Q: What does r2SCAN+rVV10 give for the reaction Ru(PhEt)(Et-chd) → Ru(PhEt)* + Et-chd* (Ru(PhEt)(Et-chd) = (1-ethyl-1,4-cyclohexadiene)(ethylbenzene)ruthenium) at a full inhibitor layer of trimethoxy(propyl)silane (bound by Si(nPr)(OMe)3 → SiC6H15O3* + ½ H2; 1.9 per nm²), less one molecule per cell, on bare Ru(0001) (1.57 nm² cell) (remark: not checked against measurements)?
A: The energy change of reaction from isolated reactants to adsorbed products is -2.64 eV.